We ran r2SCAN on HSE06 geometries on titanium-site vanadium in antiferrodistortive STO (charge -1, spin 1, about C1 symmetry, nucleus: V with 6 O at 1.96 to 2.03 Å, part of the defect and with the most spin) (remark: not checked against measurements; some of the distortion may be the host's own) and found that its ⁵¹V nuclear quadrupole coupling constant (NQCC) is 6.40 MHz.